Simulation summary

compound  case  method  remark  result
fluorinated monoclinic HfO2(-111), with 18.3 F per nm², after 4.6 exchanges per nm² of O for 2 F  one impact of a neutral 25 eV Ar atom, incident along the normal, aimed at a point 0.1 Å from the highest Hf atom, on a line that passes 1.35 Å from F 1.2 Å above the top and 1.67 Å from F 1.0 Å above the top, slab at 0 K, at the moment of the greatest force on the projectile  r2SCAN molecular dynamics  one trajectory, not a mean  force on the bombarding species 51.8 eV/Å; projectile–Hf nearest-neighbor distance 1.67 Å; height of the topmost host atom minus that of the projectile -1.62 Å
isolated h-BN monolayer  one impact of a neutral 25 eV H atom, incident along the normal, aimed at a point 0.1 Å from the highest B atom, on a line that passes 0.10 Å from B at the top and 1.38 Å from N at the top, slab at 0 K, at the moment of the greatest force on the projectile  r2SCAN molecular dynamics  one trajectory, not a mean  force on the bombarding species 123.3 eV/Å; projectile–B nearest-neighbor distance 0.54 Å; height of the topmost host atom minus that of the projectile -0.51 Å; E_kin,proj 0.68 eV